* gaseous Cr(PF3)3: r2SCAN-D4//PBE0-D3(BJ) (remark: a ground state's spin is unsure) energy of the singlet relative to the quintet -3.3 kJ/mol, E(triplet) − E(quintet) 49.6 kJ/mol